Calculations on ZnPbP2 [I-42d] with mBJ yield a calculated E_gap of 0.5 eV.